First-principles data

Calculations on the aqueous cleavage of the Si-O bond of Si(OSi(OH)3)2F-OSi(OH)3 (a cluster model of SiO2) by OH⁻ (3 additional explicit water molecules, 1 M etchant, associative pathway, not the lowest path found) with PBE0-D3(BJ)/SMD//B3LYP-D4 (remark: this method missed its lab check) yield a Gibbs energy barrier at 25 °C (largest rise from the reactants or any minimum reached first) of 62.1 kJ/mol. With r²SCAN, we obtain for Si-site Ni at the commensurate tetragonal WSi$_2$(110)/TiN(111) heterointerface, Ti-terminated on the TiN side (one solute per 0.71 nm² of interface, lattice-matched at 4:9 surface cells with a 0.2° twist, mismatch strain of 1.2% and 0.4% taken up by TiN) (remark: this method missed its lab check; an idealized interface, with no sites tried inside the TiN; the conductor would break within itself first) a Rice-Wang change in the work of separation per solute atom (negative if embrittling) (solute on the TiN fracture surface) of 0.91 eV and a change in the work of separation per area (solute on the TiN fracture surface) of 0.21 J/m². Calculations on the reaction Si-O + CH3OH → Si-OCH3 + H-O of one molecule with one Si-O bond in organosilica glass (SiCOH) with equimolar CH3 and Si (model composition Si$_{22}$C$_{22}$O$_{33}$H$_{66}$) (in the pre-reaction complex at one 1.64 Å bond selected for its low-energy transition state, attacked Si coordinated to 3 O and 1 C, leaving O to 2 Si at 127° to that bond) with r2SCAN+rVV10 (remark: the glass is a bond-switching model) yield a Bader charge of the attacked Si of 3.14 e, a Bader charge of the leaving O of -1.64 e, a Bader charge of the molecule's O of -1.19 e and a Bader charge of the transferred H of 0.63 e. Calculations on the ($\mathrm{V_{Ga}}$ + $\mathrm{O_{P}}$) complex in gallium(III) phosphide (charge -2, C3v symmetry, atom: the defect's O, with 3 Ga as neighbours) with r²SCAN (remark: the cell may be too small) yield a single-atom (Einstein) wavenumber (stiffest axis, with all other atoms held) of 418 cm-1, a single-atom (Einstein) wavenumber (middle axis, with all other atoms held) of 418 cm-1 and a single-atom (Einstein) wavenumber (softest axis, with all other atoms held) of 266 cm-1. Calculations on a nitrogen dangling bond with three Ga neighbours plus an added Cl atom, near the interface of Si$_3$N$_4$ grown on the polar faces of Al$_{0.25}$Ga$_{0.75}$N (N-face Al$_{0.25}$Ga$_{0.75}$N(000$\bar{1}$)/Si$_3$N$_4$, interface no. 2, 1.0 Å on the Al$_{0.25}$Ga$_{0.75}$N side) with r²SCAN (remark: one site in one model; a lower structure may be missing; the passivant also bonds to other atoms; the same calculation in HSE06 missed its lab check) yield a transition level above valence band of Al0.25Ga0.75N (+1/0) of 0.78 eV. With r2SCAN+rVV10, we obtain for one Zr adatom on free-standing monolayer 1H-MoS$_2$ with a 21.8° pentagon-heptagon tilt boundary containing Mo-Mo bonds (relaxed adsorbed position, 120 atoms per periodic cell of the sheet) (remark: the cell has a second, opposite boundary) a highest filled level relative to the vacuum (on the atom's side) of -5.25 eV and a lowest empty level relative to the vacuum (on the atom's side) of -4.97 eV. Calculations on a C atom (in C4F5; bonded to C and F, and to O of the surface) of reacted hexafluorobutadiene (split into C4F5 (on Mg and O) and F (on Mg)) on clean MgO(100) (adsorbate coverage of 0.71 per nm²) with PBEsol ΔSCF on r2SCAN+rVV10 geometries (remark: its lab check passed, but had no case like this; other products may be lower) yield a core-level C 1s binding energy (from the vacuum level of the adsorbate-free surface, calibrated to one measured line) of 292.95 eV. Calculations on the aqueous cleavage of the Si-Si bond of SiF3-Si(OH)3 (a cluster model of silicon) by HF (3 further explicit waters, etchant at 1 mol/L, associative path) with B3LYP-D4/C-PCM (remark: this method missed its lab check) yield a Gibbs energy rise at 25 °C (between the two points that set ωB97M-V's barrier) of 100.1 kJ/mol. With ωB97M-V/SMD//B3LYP-D4, we obtain for the first intermediate in the aqueous cleavage of the Si-O bond of Si(OH)3-OAs(OH)2 (a cluster model of arsenic-doped oxide) by HF2⁻ with NH4⁺ (3 further explicit waters, etchant at 1 mol/L, its parts already together, associative path; at this point: adduct) a Si-O Wiberg bond order (bond to the leaving group) of 0.69, an intrinsic atomic orbital charge on the central Si of 1.89 e, an intrinsic atomic orbital charge on the leaving O of -0.97 e and a Si-F Wiberg bond order (new bond) of 0.46. Calculations on a 5-atom Nb cluster on Pt(111) (lowest flat-lying form) with r2SCAN+rVV10 (remark: the program warned about an electronic state) yield a shortest Nb-Nb distance within the cluster of 2.65 Å, a shortest distance to a surface Pt atom of 2.50 Å, a net Bader charge on the cluster of 3.84 e, a net Hirshfeld spin moment on the cluster of 4.2 μB and an adhesion energy against the free cluster frozen in this shape (positive if bound) of 20.61 eV. Calculations on an O atom (bonded to 1 In and 3 Zn at 1.94 to 2.33 Å) in amorphous ternary oxide containing indium and zinc in a mole ratio of 1 to 5 (quenched sample no. 6, free of defects) with r²SCAN (remark: such values missed their lab check; a learned potential made the glass) yield a quadrupole coupling C_Q of ¹⁷O of -2.41 MHz and a field-gradient asymmetry η of 0.69. With r2SCAN ΔSCF on r2SCAN+rVV10 geometries, we obtain for a surface As atom (bonded to 3 Ga, and to B of the adsorbate; 0.3 Å below the adsorbate-free surface's top heavy atom) beside intact adsorbed BCl3 on bare GaAs(110) (coverage 0.74 per nm²) (remark: its lab check passed, but had no case like this; its calibration, in a metal, may not carry over) a core-level As 3d5/2 binding energy (from the vacuum level of the adsorbate-free surface, calibrated to one measured line) of 46.17 eV. With ωB97M-V/SMD//B3LYP-D4, we obtain for the second intermediate in the aqueous cleavage of the Ge-O bond of Ge(OH)3-OSiH3 (a cluster model of SiGe's oxide) by H3PO4 (4 further explicit waters, etchant at 1 mol/L, associative path; at this point: adduct) a Ge-O Wiberg bond order (bond to the leaving group) of 0.27, an intrinsic atomic orbital charge on the central Ge of 1.74 e and an intrinsic atomic orbital charge on the leaving O of -0.84 e. With r2SCAN+rVV10//rev-vdW-DF2, we obtain for the dissociation of adsorbed HCOOH into adsorbed HCOO and H on CH$_2$CHCH$_2$-precovered Rh(111) (3.0 CH$_2$CHCH$_2$ per nm²) (periodic surface cell of 1.01 square nanometres) (remark: not checked against measurements; the slab's lower magnetic state isn't used) a reaction energy (each species adsorbed separately) of -0.97 eV. With HSE06 ΔSCF, we obtain for a Ga atom (bonded to 3 N at 1.88 to 1.89 Å; 2.4 Å from the defect's centre; 1.2 Å into the GaN from the interface at the Ga face (0001) of GaN) at an O vacancy (charge +2; 1.1 Å into the amorphous Al2O3 from the interface at the Ga face (0001) of GaN) in a stack of Al$_2$O$_3$ film on the GaN(0001) substrate (remark: atoms' shifts narrowly missed their lab check; one small model of the interface; the glass has partly ordered; includes a wider rearrangement of the stack) a core-level Ga 2p binding-energy shift (relative to the mean line inside the GaN without the defect) of 1.56 eV. Calculations on the removal of one surface atom as In(g) on initially clean InP(110) after adsorption of 24.5 O atoms per nm² (in-plane supercell area: 1.47 nm2) with RPBE//r2SCAN+rVV10 (remark: not checked against measurements; a rebuilt layer, which a real surface needn't reach; an upper bound) yield a removal energy (at the easiest site found, with any ligands taken from the surface) of 4.20 eV.